Calculations on the Mo13O33(20-1) surface (C2) with r2SCAN meta-GGA yield a surface formation energy of 0.77 J/m². Calculations on the (11-1) surface of K2ZrTe3 (P21/m) with r2SCAN meta-GGA yield a surface formation energy of 0.26 J/m². Calculations on the Zn8Te7S(210) surface (F-43m) with r2SCAN meta-GGA yield a surface formation energy of 0.56 J/m². With r2SCAN meta-GGA, we obtain for the (102) surface of SrMg8Hg16Cd7S32 (I-42m) a surface formation energy of 0.47 J/m². With r2SCAN meta-GGA, we obtain for the YSc4O(021) surface (Cmcm) a surface formation energy of 1.14 J/m². Calculations on the Ti2Ta3B6(010) surface (Cmmm) with r2SCAN meta-GGA yield a surface formation energy of 3.45 J/m². Calculations on the FeB-type TiSi(001) surface with r2SCAN meta-GGA yield a surface formation energy of 2.00 J/m². With DFT (PBEsol), we obtain for the Zr2Ni3Si(20-23) surface (P63/mmc) (ISPIN = 1) a surface formation energy of 2.27 J/m². Calculations on the DyPt2In(11-20) surface (P63/mmc) with r2SCAN meta-GGA yield a surface formation energy of 1.32 J/m². Calculations on the ZnSnBiAs(10-11) surface (R3m) with r²SCAN+rVV10 yield a surface formation energy of 0.54 J/m². With r2SCAN meta-GGA, we obtain for the Fe4AlSi3(112) surface (P4/mmm) (ISPIN = 1) a surface formation energy of 2.41 J/m². Calculations on the Ca2Pt8P(031) surface (Amm2) with r2SCAN meta-GGA yield a surface formation energy of 1.51 J/m². Calculations on the La2Pd3Cd(011) surface (Pmc21) with r2SCAN meta-GGA yield a surface formation energy of 1.05 J/m². Calculations on the LuTiTaO6(111) surface (P21/c) with r2SCAN meta-GGA yield a surface formation energy of 1.30 J/m². Calculations on the La2BiO2(102) surface (I4/mmm) with r2SCAN meta-GGA yield a surface formation energy of 0.72 J/m². Calculations on the (21-32) surface of EuZn5 (P6/mmm) with r²SCAN+rVV10 yield a surface formation energy of 1.33 J/m². With r²SCAN+rVV10, we obtain for the orthorhombic perovskite KCaCl3(101) surface a surface formation energy of 0.36 J/m². Calculations on the (20-1) surface of Cu2ZrTe3 (C2/m) with DFT (PBEsol) yield a surface formation energy of 0.22 J/m². With r2SCAN meta-GGA, we obtain for the (21-31) surface of YIr3Ga2 (P6/mmm) a surface formation energy of 1.69 J/m². Calculations on the (102) surface of Sr3Sc2O6 (I4/mmm) with r2SCAN meta-GGA yield a surface formation energy of 1.01 J/m². Calculations on the (10-11) surface of ThRu3Si2 (P6/mmm) with DFT (PBEsol) yield a surface formation energy of 2.27 J/m². Calculations on the WMo2O6(100) surface (P42/mnm) with r²SCAN+U+rVV10 yield a surface formation energy of 1.80 J/m². Calculations on the Bi3Cd5O12(01-12) surface (R-3) with r2SCAN meta-GGA yield a surface formation energy of 0.69 J/m². Calculations on the (010) surface of Ca5ZnO6 (C2/m) with r²SCAN+rVV10 yield a surface formation energy of 0.90 J/m². Calculations on the (210) surface of Li2Ag6Al (P42/mnm) with r2SCAN meta-GGA yield a surface formation energy of 1.02 J/m². With r2SCAN meta-GGA, we obtain for the AgMg2AlTe4(001) surface (I-42m) a surface formation energy of 0.44 J/m². With r2SCAN meta-GGA, we obtain for the MgIr4B4(310) surface (P42/n) a surface formation energy of 1.56 J/m². Calculations on the NdOCl(001) surface (P4/nmm) with r²SCAN+rVV10 yield a surface formation energy of 0.41 J/m². With r2SCAN meta-GGA, we obtain for the Ag2MgGeTe4(001) surface (I-4) (remark: may be polar) a surface formation energy of 0.38 J/m². Calculations on a (110)-oriented surface of MoO(PO4) (Cc) with r²SCAN+U (remark: may be polar) yield a surface formation energy of 0.61 J/m². Calculations on the (010) surface of Fe15RuPt40 (P1) with r2SCAN meta-GGA yield a surface formation energy of 2.02 J/m². Calculations on the Ca2Pd4As3(116) surface (I-4m2) with DFT (PBEsol) yield a surface formation energy of 0.96 J/m².